DFT results

Calculations on the surface reaction CH3C(CH)C(CH3)CHO_ads → CH3C(C)C(CH3)CHO_ads + H_ads on single-crystal Ru(10-15) with harmonic transition-state theory on r²SCAN+rVV10//rev-vdW-DF2 (remark: the same calculation in rev-vdW-DF2 missed its lab check on barriers) yield a log10 of the forward rate constant in s⁻¹ (200 °C) of 13.0, a log10 of the forward rate constant in s⁻¹ (300 °C) of 13.1, a log10 of the forward rate constant in s⁻¹ (400 °C) of 13.1 and a log10 of the backward rate constant in s⁻¹ (300 °C, per site at unit coverages) of 4.9. Calculations on ligand dissociation Rh(C2H4)2(acac)* → acac* + Rh(C2H4)2* on the (211) facet of Rh (acac: acetylacetonate) with harmonic transition-state theory on RPBE//rev-vdW-DF2 yield a log10 of the forward rate constant in s⁻¹ (200 °C) of 12.6, a log10 of the forward rate constant in s⁻¹ (300 °C) of 13.0, a log10 of the forward rate constant in s⁻¹ (400 °C) of 13.1 and a log10 of the reaction probability per collision from the gas (300 °C) of -6.1.